First-principles data

[r²SCAN] tetragonal Mg2Pd2CuZn5 in P4/mbm, No. 127: mean Bader charge (Mg) = 1.58 e, mean Bader charge (Pd) = -1.31 e, mean Bader charge (Cu) = -0.16 e, mean Bader charge (Zn) = -0.08 e
[r²SCAN+U] monoclinic AgPuO4 in C2/m, No. 12: states at the Fermi level per eV per atom of its element (Ag 4d) = 0.29, states at the Fermi level per eV per atom of its element (Pu 6d) = 0.016, states at the Fermi level per eV per atom of its element (Pu 5f) = 0.20, states at the Fermi level per eV per atom of its element (O 2p) = 0.091
[r²SCAN+rVV10] hexagonal K6ZnS4 in P63mc, No. 186: mean Bader basin volume (K) = 21.9 Å³, mean Bader basin volume (Zn) = 13.5 Å³, mean Bader basin volume (S) = 38.6 Å³
[r²SCAN] Mg2CoRuSb2 in Ibam: sizes of spin moments (with spin-orbit coupling, Co) = 0.92 μB